With PBE0-D3(BJ)//ωB97X-D3(BJ), we obtain for the gas-phase dissociation SbBr → Sb + Br (remark: not checked against measurements) a dissociation energy at 0 K of 2.71 eV. Calculations on gaseous Ti(NH2)(OMe)3 with PBE0-D3(BJ) yield a μ of 0.88 D, an E(HOMO) of -7.05 eV, a calculated HOMO–LUMO gap of 6.40 eV, a ZPE correction to the electronic energy of 392.8 kJ mol⁻¹, an absolute entropy at 298 K (standard state) of 493 J/(mol K) and an ω of the strongest IR band (harmonic) of 1194 1/cm. With r2SCAN+rVV10, we obtain for an unsupported (001) nanosheet of 6 cation layers taken from the θ polymorph of Al<sub>2</sub>O<sub>3</sub> (C2/m) (indexed on a 11.8 × 2.9 × 5.6 Å cell, 2×1 cell, with 1 × (3 O replaced by 2 N) on each face per 34 Å² cell) (remark: not checked against measurements; the k-mesh can miss a band edge) an E<sub>vac</sub> − E<sub>CBM</sub>(bulk) averaged over both faces of 2.22 eV. With r2SCAN+rVV10, we obtain for polar orthorhombic (Pca21) HfO2 with Ti on 9.38% of the cation sites (stress-free, one quasi-random Hf29Ti3O64 cell) a ⟨Z*⟩ of Ti of 5.23 e, a ⟨Z*⟩ of Hf of 5.24 e and a ⟨Z*⟩ of O of -2.62 e.